Calculated properties

| Formula | Space group | Case | Method | Mean atomic volume [A^3/atom] |
|---|---|---|---|---|
| LaRh₂Ge₂ | I4/mmm | pressure: 8 GPa | LDA | 16.9 |
| TiPtSi | Pnma | - | PBEsol | 14.5 |
| SrPd₂As₂ | I4/mmm | - | revPBE | 21.3 |
| ordered Hg₀.₅Zn₀.₅Se | P3m1 | - | PBEsol | 25.5 |